DFT results

With r2SCAN+rVV10 with HSE06 band edges, we obtain for Nd2O3(01-11) grown on trigonal SiO2(10-10) (remark: 4f levels left out) a VBO (Nd2O3 − SiO2) of 1.45 eV and a CBO (Nd2O3 − SiO2) of -1.14 eV.
With r2SCAN+rVV10, we obtain for Mo(110) on cubic CuI(110) (remark: this method failed a lab check: work of separation) an interface separation energy of 1.56 J/m^2.
Calculations on Fm-3m TiN(100) on Pm-3m HfRu(100) with r2SCAN+rVV10 yield an interface separation energy of 2.93 J/m^2, a closest atomic contact across the interface of 2.24 Å and a work function of TiN minus that of HfRu of -1.20 eV.
Calculations on MgO(100) on HfPdSn(110), fit 3 with r2SCAN+rVV10 yield an interface separation energy of 0.923 J/m^2, a closest atomic contact across the interface of 2.06 Å and an interface dipole of -1.93 eV.
With r2SCAN+rVV10, we obtain for Pnnm NiSb2(101) on R32 Ni3Se2(10-11) an interface separation energy of 0.818 J/m^2, a closest atomic contact across the interface of 2.48 Å and a work function of NiSb2 minus that of Ni3Se2 of 0.0643 eV.
With r2SCAN+rVV10, we obtain for P-3m1 Nd2O2S(01-11) on F-43m GaAs(110), fit 3 an interface separation energy of 0.491 J/m^2, a closest atomic contact across the interface of 1.95 Å and an interface dipole of -0.835 eV.
Calculations on a film of Nb2B3(010) on MgF2(100), fit 2 with r2SCAN+rVV10 with HSE06 band edges (remark: this method failed a lab check: a barrier's change between two metals on one substrate) yield an E_c − E_F at the interface of 2.30 eV and an E_F − E_v at the interface of 7.34 eV.
With r2SCAN+rVV10, we obtain for ZrC(100) on body-centered cubic W(100) an interface separation energy of 3.67 J/m^2, a closest atomic contact across the interface of 2.17 Å and a work function of ZrC minus that of W of -0.272 eV.
Calculations on a Mo3Ba gate electrode on Al2O3 with DFT (r2SCAN) (remark: a learned potential made the glass) yield a metal work function after separation from the dielectric of 2.33 eV and a work of separation with slabs frozen at the interface geometry of 1.95 J/m^2.
Calculations on LuS(100) on NaErS2(10-14) with r2SCAN+rVV10 (remark: this method failed a lab check: work of separation) yield an interface separation energy of 0.511 J/m^2.
With r2SCAN+rVV10 with HSE06 band edges, we obtain for Ni(001) on HfSiO4(100) (zircon structure) an E_c − E_F at the interface of 2.79 eV.
With r2SCAN+rVV10 with HSE06 band edges, we obtain for Fd-3m Si(110) on Pbcn BiVO4(010) a VBO (Si − BiVO4) of 2.55 eV and a CBO (Si − BiVO4) of 0.120 eV.